Formula & Case & Method & Remark & Electric quadrupole coupling constant C_Q of the O-17 nucleus [MHz] & EFG asymmetry parameter η \\
\hline
glassy InGaZnO4 & O atom (neighbours Zn at 1.89 Å (which has 4 O), Ga at 1.89 Å (5 O), In at 2.20 Å (6 O), In at 2.49 Å (5 O); 3.98 Å from the defect) at an O vacancy holding one H (charge +1; as H on metal; the missing O was bonded to 3 In and 1 Zn; nearest metals Zn at 2.1 Å, In at 2.1 Å, In at 2.6 Å, In at 2.8 Å and Ga at 3.0 Å) & HSE06 on r2SCAN geometries & such values missed their lab check; a learned potential made the glass; the structure isn't a minimum in HSE06 & -3.06 & 0.67 \\